Simulation summary

With DFT (r2SCAN), we obtain for Ge1 Mn8 (Fmmm) a largest atom-resolved magnetic moment of 3.81 Bohr magnetons, a Js of 0.00 T and an absolute DOS spin polarization at EF of 0.00 %.
With DFT (r2SCAN), we obtain for the (112) surface of Fe7PtN2 (P4/mmm) a specific surface energy of 2.04 J/m2.
Calculations on CaGa2O4 (P21/c) with r²SCANh yield a calculated minimum vertical gap between the valence and conduction bands of 4.70 eV, a calculated Eg^SOC of 4.70 eV, a mass per unit volume of 4.39 g/cm³ and a formation energy with respect to competing phases of 1 meV per atom.
With hybrid DFT (HSE06), we obtain for In2 Te6 Zn3 (R3) a calculated minimum vertical gap between the valence and conduction bands of 1.56 eV.
With DFT (r2SCAN), we obtain for Ag1 In1 Te3 Zn1 (Cm) a lattice thermal conductivity along the most conductive direction at room temperature (BTE, r2SCAN) of 2.84 W/(m K).
With DFT (r2SCAN), we obtain for CdGaSbTe (R3m) a calculated minimum vertical gap between the valence and conduction bands of 0.26 eV.
Calculations on S9 Sb8 Se3 (P-1) with r²SCAN+rVV10 yield a calculated band-gap energy of 1.31 eV.
Calculations on Mg1 Nb2 O8 Zr1 (P2) (temperature: 300) with DFT (r2SCAN) yield a lattice thermal conductivity along the most conductive direction at room temperature (BTE, r2SCAN) of 5.86 W/(m K), a κL (avg., isotopically pure, 300 K, r2SCAN-BTE) of 4.39 W/(m K), a r2SCAN BTE 4ph share of heat-carrying phonon scattering at room temperature of 5.1 %, a Λ at κ_cum/κL = 0.5 (r2SCAN phonon BTE, 300 K) of 23.7 nm, a r2SCAN phonon thermal conductivity in the a direction at room temperature from Boltzmann transport theory of 4.46 W/(m K) and a b-axis κl at room temperature obtained by solving the BTE with the r²SCAN functional of 2.85 W/(m K).
With r²SCAN+D4, we obtain for GeSiSe3 (P21/c) (remark: without LO-TO splitting) an ω_max(Γ) of 478 cm^-1.
With revTPSS, we obtain for NiAs-type TiSb (P63/mmc) a net magnetization of 0.00 μB/atom.
Calculations on Mo1 O24 Sb14 (P1) with r²SCANh (remark: without LO-TO splitting) yield an ω_max(Γ) of 979 cm^-1.
Calculations on ScCrMn (Amm2) with DFT (r2SCAN) yield a heat of formation of -0.03 eV/atom.
With DFT (r2SCAN), we obtain for Ru1 Tb4 Te1 (Pnma) a bulk modulus of 61 GPa.
With Eliashberg theory (on r²SCAN's linear response, with PBEsol's spin-orbit correction), we obtain for Ga1 Ti2 W1 (P4/mmm) an electron–phonon coupling constant times mean square phonon energy of 207 meV² and an ω_log (r2SCAN, with any SOC correction) of 19.4 meV.
Calculations on clinopyroxene MgGeO3 (C2/c) with Boltzmann equation in r²SCAN yield an off-diagonal share of the lattice thermal conductivity at 600 K from r2SCAN Boltzmann transport of 12.24 %, a max-to-min anisotropy ratio of the phonon thermal conductivity at 600 K from r²SCAN BTE calculations of 1.80, a r2SCAN BTE phonon thermal conductivity κph in the direction of poorest heat conduction at 600 K of 4.80 W/(m K), a mean ratio of phonon line width to phonon frequency at 600 K (DFT-BTE, r2SCAN) of 2.75 % and a κl,avg at T = 600 K (r²SCAN) of 6.16 W/(m K).
Calculations on Mo1 Pd7 (I4/mmm) with revTPSS yield a heat of formation of -0.08 eV/atom.
With optB86b-vdW, we obtain for Sb3Se4 (R-3m) a heat of formation of -0.18 eV/atom.
With hybrid DFT (HSE06), we obtain for Na3WN3 (Cc) a calculated band-gap energy of 2.85 eV.
With DFT (r2SCAN), we obtain for CuPt-ordered InGaP2 (R3m) a mass per unit volume of 4.45 g/cm³, a formation energy with respect to competing phases of 42 meV per atom and a cohesive energy of the solid of 3.41 eV/atom.
With DFT (r2SCAN), we obtain for cubic CdSe (F-43m) an ε∞ (r2SCAN) of 6.49. Experimentally, CdSe (P63mc) has an electronic permittivity of 6.1.
Calculations on Au4 Pd1 (C2/m) with DFT (r2SCAN) yield an average volume per atom of 17.1 Å³/atom.
Calculations on TcIr (P-6m2) with DFT (r2SCAN) yield an average volume per atom of 14.1 Å³/atom.
Calculations on the (100) surface of Mn6FeCo5 (Immm) with DFT (r2SCAN) yield a specific surface energy of 2.37 J/m2.
Calculations on BaO3 (Aea2) with DFT (r2SCAN) yield a heat of formation of -1.47 eV/atom.